Calculated properties

Formula; Symmetry; Case; Method; Remark; ¹⁷O HFC principal value Aii (lowest in magnitude) [MHz]; Intermediate-magnitude principal value of the ¹⁷O hyperfine tensor [MHz]; Principal component of A(¹⁷O) with the largest absolute value [MHz]; Core-polarization contribution to the ¹⁷O isotropic hyperfine coupling constant [MHz]
alpha-quartz SiO₂; -; C–N complex (CSi–NO), charge 0, spin 1/2, about C1 symmetry, nucleus: O with 2 Si at 1.62 Å, 2.71 Å from the atom with the most spin; HSE06; -; -0.78; -1.24; -4.05; 0.51
monoclinic HfO₂; P2₁/c; H–H complex (Hᵢ–Hᵢ), charge -1, spin 1/2, about Ci symmetry, nucleus: O with 3 Hf at 2.04 to 2.10 Å and 2 H at 2.10 to 2.30 Å, 2.1 Å from the atom with the most spin, mean of 2 alike; HSE06; this charge is never the stable one; -2.61; -3.13; -7.04; 0.27
wurtzite ZnO; P63mc; vacancy of Zn, charge 0, spin 1, about Cs symmetry, nucleus: O with 3 Zn at 2.00 to 2.01 Å, with the most spin, mean of 2 alike; HSE06; -; 34.8; 34.9; -152; 53.6
α-Al2O3; R-3c; Ge on Al's site next to interstitial H, charge +1, spin 1/2, about C1 symmetry, nucleus: O with 3 Al at 1.85 to 1.99 Å and 1 Ge at 1.93 Å, 1.93 Å from the atom with the most spin; HSE06; this charge is never the stable one; -118; -118; -179; 14.6
indium gallium zinc oxide (InGaZnO₄); P2/m; Pt dopant on a Ga site (PtGa), Ga and Zn ordered in rows, charge +2, spin 1/2, about C1 symmetry, nucleus: O with 1 Pt at 1.91 Å, 1 Ga at 1.93 Å and 1 Zn at 2.11 Å, 1.91 Å from the atom with the most spin; HSE06; -; -9.11; -11.6; -78.4; 17.4
monoclinic ZrO₂; -; Cu dopant on a Zr site (CuZr), charge +2, spin 3/2, about C1 symmetry, nucleus: O with 3 Zr at 2.19 to 2.27 Å, 6.23 Å from the atom with the most spin; HSE06; "a lower, rearranged state exists; the ground state is unsure"; 25.3; 25.4; -96.6; 34.6
rutile TiO₂; -; H–H complex (Hᵢ–Hᵢ), charge 0, spin 1, about C1 symmetry, nucleus: O with 3 Ti at 1.89 to 2.04 Å and 1 H at 2.02 Å, 5.73 Å from the atom with the most spin; HSE06; -; 0.16; 3.76; 4.87; -0.60